PBE run on Sn4CuAg11 [#38], +0.8% biaxial strain in the (001) plane finished: lattice constant a = 4.838 Å, lattice constant b = 12.13 Å, lattice constant c = 10.44 Å, density = 9.354 g/cm³, mean distance to the nearest neighbour = 2.948 Å, shortest distance from Sn to its first shell of neighbours = 2.945 Å
PBE+U run on BiMn2Lu2O7 [#36] finished: lattice constant a = 20.17 Å, lattice constant b = 5.665 Å, lattice constant c = 5.581 Å